DFT results

| crystal | space group | case | method | remark | result |
|---|---|---|---|---|---|
| ordered Hf0.5Zr0.5O2 | Pc, monoclinic | silicon incorporated on the hafnium sublattice (Si_{Hf}), polar orthorhombic phase, Hf and Zr in alternate (001) planes, charge +1, spin 1/2, about C1 symmetry, nucleus: Hf with 7 O at 2.04 to 2.22 Å, 2.04 Å from the atom with the most spin | PBEsol on HSE06 geometries | - | spin-up minus spin-down electron count in the atom's Voronoi cell -0.013 electrons |
| amorphous Ga-Zn-O with Ga:Zn = 2:1 | - | O atom (bonded to 2 Ga and 1 Zn; 3.08 Å from the defect) at interstitial H (charge -1; as H on metal; nearest metals Ga at 1.7 Å, Ga at 1.8 Å, Ga at 3.2 Å, Ga at 3.3 Å and Ga at 3.6 Å) | LAK on r2SCAN geometries | such values missed their lab check; a learned potential made the glass; usually not the lowest form at this charge; includes a lasting rearrangement of the glass | ¹⁷O quadrupolar coupling constant C_Q -4.74 MHz |
| a-InGaZnO (In:Ga:Zn = 1:2:1) | - | In atom (neighbours O at 2.07, 2.12, 2.21, 2.23, 2.24 and 2.40 Å; nearest metal Ga at 3.03 Å; 2.66 Å from the defect) at interstitial H (charge +1; as a hydroxyl; nearest metals In at 2.7 Å, Ga at 2.9 Å, In at 2.9 Å, Ga at 3.2 Å and Ga at 3.3 Å) | HSE06 ΔSCF on r2SCAN geometries | not checked against measurements; a learned potential made the glass; includes a lasting rearrangement of the glass; without the cell's charged background, about 0.2 eV higher per unit of positive charge | XPS chemical shift ΔE_b of the In 3d level relative to its mean in the defect-free film 0.02 eV |
| hydroxylated rutile SnO2(110), with 4.7 terminal OH and 4.7 bridging OH per nm² | - | etch step *Sn + *OH + HCl(g) → *Sn-Cl + H2O(g) (HCl turning OH into H2O), surface area of 1.29 nm² per cell | rev-vdW-DF2//r2SCAN+rVV10 | not checked against measurements; sensitive to the slab's thickness | reaction energy ΔE = E(separated products) − E(separated reactants) -0.35 eV; lowest reaction energy found among the sites, separated reactants to separated products -0.36 eV |
| β-ZrF4(100) decorated with a single ZrF4 unit | - | reaction Zr* + 4 F* + 2 NH3(g) → ZrF4(NH3)2(g) at the added Zr atom (originally bonded to 6 F), surface area of 1.54 nm² per cell | ωB97M-V//r2SCAN+rVV10 | not checked against measurements | energy change of the overall reaction per etched atom 0.14 eV |
| amorphous Ga-Zn-O with Ga:Zn = 1:2 | - | Ga atom (neighbours O at 1.83, 1.91 and 1.93 Å; nearest metal Ga at 3.02 Å; 2.03 Å from the defect) with the most spin in its sphere at an O vacancy holding one H (charge 0; as H on metal; the missing O was bonded to 1 Ga and 3 Zn; nearest metals Ga at 2.0 Å, Zn at 2.0 Å, Zn at 2.3 Å, Zn at 2.6 Å and Ga at 3.5 Å) | DFT (r2SCAN) | not checked against measurements; a learned potential made the glass; this method's Ga and In couplings were 30 to 70% too small in two measured radicals; the isotropic part lacks core polarization; this form is never the stable one in HSE06 | isotropic average Tr(A)/3 of the ⁶⁹Ga hyperfine tensor 3141 MHz; ⁶⁹Ga principal hyperfine coupling (smallest in magnitude) 3070 MHz; ⁶⁹Ga HFC tensor principal value of intermediate magnitude 3071 MHz; ⁶⁹Ga hyperfine principal value (largest in magnitude) 3281 MHz |
| aqueous cleavage of the Ge-O bond of GeF3-OSiH3 (a cluster model of SiGe's oxide) by H2O2 (keeping its O-O bond) | - | 3 added explicit waters, c(etchant) = 1 mol/L, along the associative path | ωB97M-V/SMD//B3LYP-D4 | this method missed its lab check | Gibbs energy of activation at 25 °C taken as the largest increase from the reactants or any preceding minimum on or off the reaction path 52.6 kJ mol⁻¹; log10(k_Eyring/s⁻¹) per bond at 25 °C with 1 mol/L etchant 3.6 |
| vapor-phase elimination of atomic O from Sn(O)H to give SnH | - | - | CCSD(T)//ωB97X-D3(BJ) | not checked against measurements | dissociation energy at 0 K 3.56 eV |